First-principles data

Crystal, Space group, Functional, Width of hyperbolic range [eV], Mean interband ε2 from 800 to 2500 nm
LaMg3Ir, "P21/m, no. 11", r2SCAN meta-GGA, 0.00, 45